Simulation summary

thermal ALD of TiSi2 on Si-terminated C49-TiSi2(021) (axes a < c < b) from Ti(N(CH3)2)2Cl2, then Si3H8, doses: 10 Pa for 2 s then 100 Pa for 10 s, with 5 s purges | a mean-field microkinetic model on optB88-vdW//rev-vdW-DF2 (worse than guessing on published processes) (remark: this model missed its lab check; growth from the precursor alone may be false; the model has no sink for the precursor's carbon, so any that stays limits growth; some by-products' volatility is assumed; self-limited growth, with solid Si3N4 favoured; the precursor alone deposits more if its residues can form a compound; not yet steady) | net Si deposition per ALD cycle at 400 °C 0.41 atoms/nm² | net Ti deposition per ALD cycle at 400 °C 0.20 atoms/nm²